Simulation summary

monoclinic InGaZnO4 [P2/m], V_O-V_In, Ga and Zn ordered in rows, charge 0, spin 1/2, on the In site with 6 O at a mean 2.19 Å and the O site with 3 In and 1 Zn at a mean 2.12 Å, about Cs symmetry, nucleus: In with 6 O at 2.12 to 2.28 Å, 3.99 Å from the atom with the most spin, mean of 2 alike / PBEsol on HSE06 geometries / e²Qq/h of ¹¹⁵In -135 MHz / N↑ − N↓ in the atom's Voronoi cell 0.000 electrons